RPBE run on sodium yttrium sulfide NaYS2 in R-3m, no. 166, neutral Na-on-Y antisite, 28-atom cell (remark: doubtful: the moment doesn't fit the electron count, so bands are partly filled on this k-mesh) finished: total spin magnetic moment of the cell = 0.778 μ_B, highest spin moment of any atom = 0.070 μ_B
r2SCAN run on lanthanum scandium nitride LaSc3N4 in Cmmm, no. 65, neutral Sc monovacancy (site 2 of 2), 32-atom cell (remark: doubtful) finished: total spin magnetic moment of the cell = 2.927 μ_B
MS2 run on willemite-II Si3N4, neutral Si monovacancy, 28-atom cell finished: total spin magnetic moment of the cell = 4 μ_B, highest spin moment of any atom = 0.491 μ_B
AM05 run on lanthanum lead tin oxide La2PbSnO6 in R-3, no. 148, neutral La monovacancy, 30-atom cell (remark: doubtful) finished: total spin magnetic moment of the cell = 0.118 μ_B, highest spin moment of any atom = 0.024 μ_B
PBE+D3(BJ) run on Ga3NO3 in R-3m, no. 166, neutral Ga monovacancy (next to 6 O), 28-atom cell (remark: doubtful) finished: total spin magnetic moment of the cell = 0.250 μ_B, highest spin moment of any atom = 0.038 μ_B
PBE run on LuScTa2O8 in P2, Ir substituting for Ta (site 1 of 2), 1 in 4 finished: total spin magnetic moment of the cell = 2 μ_B, highest spin moment of any atom = 1.084 μ_B
BLYP run on 4H-BaMnO3 in P6_3/mmc, no. 194, neutral Ba monovacancy (site 1 of 2), 40-atom cell (remark: not the ground state) finished: total spin magnetic moment of the cell = 22 μ_B, highest spin moment of any atom = 2.582 μ_B
PBEsol run on magnesium zinc oxide MgZn2O3 in I-4m2, no. 119, neutral Mg monovacancy, under -2.4% of biaxial strain in the (001) plane, 30-atom cell (remark: doubtful: the moment doesn't fit the electron count, so bands are partly filled on this k-mesh) finished: total spin magnetic moment of the cell = 1.883 μ_B, highest spin moment of any atom = 0.211 μ_B